Simulation summary

MoGeSi (Cmcm) / DFT-PBE / volume per atom: 14.5 Å³/atom